First-principles data

CaMnO₃ (Imma) | r2SCAN+U | site magnetic moment (max.) 2.52 μB | Js 0.00 T | magnetic energy difference ΔE = E_other − EFM (lowest-energy other order) -30 meV per magnetic atom; vs measured: CaMnO3 (orthorhombic perovskite, Pnma): ordered moment = 2.75 μB (for Mn)
Pd₃Au₂ (C2/m) | r2SCAN+rVV10 (remark: the magnetic order is undecided) | site magnetic moment (max.) 0.11 μB | Js 0.05 T | absolute spin polarisation at the Fermi level 33 % | magnetic energy difference ΔE = E_other − EFM (lowest-energy other order) 1 meV per magnetic atom